First-principles data

crystal; space group; theory; formation energy [eV per atom]
Cl₈Na₂ReTl; P2/m; r²SCAN+rVV10; -1.32
Ag₃Sb₂Sr; C2/m; r²SCAN+rVV10; -0.40
CaIr₂Zn₅; Immm; DFT-r2SCAN; -0.27
Fe₂MnZn; P4/mmm; DFT-r2SCAN; 0.07
MgSc₄Zn₃; P4/mmm; DFT-r2SCAN; -0.31
AgNpRbS₃; Cmcm; r²SCAN+rVV10; -1.44
FeNaO₈Tc₂; C2/m; r²SCAN+U; -1.68
F₄MgSr; P2₁/c; DFT-r2SCAN; -4.01
As₂FeMn₃; Ibam; DFT-r2SCAN; -0.34
Eu₃O₁₆P₄Y; Cm; DFT-r2SCAN; -3.05
RhPd3; I4/mmm; DFT-r2SCAN; 0.06
Co₃Fe; P1̄; DFT-r2SCAN; -0.09